DFT results

Crystal & Space group & System & Method & DOS near E_F (about ±0.2 eV) [states/eV per atom] \\
\hline
Zr2Nb3C2N3 & R3m & -2% biaxial strain in the (11-20) plane & LDA & 0.334 \\